Simulation summary

Compound & Symmetry & Case & Method & Remark & Result \\
\hline
rhombohedral Al₂C₃V₅ & R-3m & - & HISS & - & mean density of states in a window of roughly ±0.4 eV centred on E_F 0.364 states/eV per atom \\
cubic Cu₄Pb₅Sn₃ & P-43m & - & SOGGA & doubtful & mean density of states in a window of roughly ±0.4 eV centred on E_F 0.560 states/eV per atom; formation energy referenced to the Fm-3m phases of CuSn₂ and CuPb₂ 13.02 meV per atom \\
tetragonal CaFeGe₂Ir & I-4m2 & Sc replacing Ca, 1 in 5 & HSE06 & - & mean density of states in a window of roughly ±0.4 eV centred on E_F 0.331 states/eV per atom; DOS spin polarization near E_F 25.80 %; net magnetic moment of the simulation cell (spin only) 16.93 Bohr magnetons; largest local magnetic moment (spin contribution) 3.273 Bohr magnetons \\
tetragonal Ba₂MgOSr & P4/mmm & Ca replacing Ba, 1 in 12 & BLYP & - & mean density of states in a window of roughly ±0.4 eV centred on E_F 0.740 states/eV per atom \\
tetragonal AlNi₂V & P4/mmm & - & LDA & - & mean density of states in a window of roughly ±0.4 eV centred on E_F 0.892 states/eV per atom \\
monoclinic Al₂Sc₃Zn₉ & C2/m & neutral Al vacancy, 28-atom cell & PBEsol & - & mean density of states in a window of roughly ±0.4 eV centred on E_F 0.508 states/eV per atom \\
tetragonal B₂CoN₂NiY₂ & P-4m2 & Zn replacing Co, 1 in 4 & PBEsol & - & mean density of states in a window of roughly ±0.4 eV centred on E_F 0.355 states/eV per atom \\
tetragonal Br₂Cs₂I₄Nb & I4/mmm & neutral Cs vacancy, 36-atom cell & LDA & - & mean density of states in a window of roughly ±0.4 eV centred on E_F 0.791 states/eV per atom \\